Computed values

(100) Fe₃PtNi₂ surface (Pmma), 3.6 Å thick film by GGA-PBEsol => DOS near E_F (about ±0.2 eV) 1.014 states/eV per atom, spin polarization near the Fermi level -51.35 %, maximum site-projected spin moment 2.964 Bohr magnetons
Bi₃InS₆ (P2₁/m) by GGA-PBEsol => formation energy -0.43 eV/atom
Ag3Cu (P4/mmm), (110) surface, 4.0 Å film by HSE03 (remark: doubtful) => DOS near E_F (about ±0.2 eV) 0.236 states/eV per atom
Ba2Mg4SbAsBi2 (Cm) by r2SCANh => calculated energy gap 1.42 eV
RhNi (I4₁/amd) by PET-OMat-S (machine-learned potential) => average volume per atom 12.4 Å3/atom
MoNi₂Si₂ (P4/mbm), substitutional arsenic on the silicon site, 1 in every 12 substituted by r2SCAN meta-GGA => DOS near E_F (about ±0.4 eV) 0.266 states/eV per atom
B11 TiAg (P4/nmm), substitutional gold on the titanium site, 1 in every 16 substituted by vdW-DF2 => DOS near E_F (about ±0.4 eV) 0.713 states/eV per atom
Hf₂Se₃Te (Pm), substitutional chlorine on the selenium site (site 2 of 3), 1 in every 12 substituted by r2SCAN+D3(BJ) => cell length a 6.458 Å, unit cell dimension b 3.788 Å, c-axis length 6.549 Å, average nearest-neighbor distance at the 3-coordinate dopant site 2.699 Å, lattice volume change on a per-atom basis -0.626 %